We ran r²SCAN with HSE06 band edges on a La interstitial in hexagonal lanthanum(III) oxide (P-3m1, #164) (growth conditions giving the lowest defect formation energy) (remark: further charges may be stable) and found that its formation energy with the Fermi level at midgap is 0.59 eV.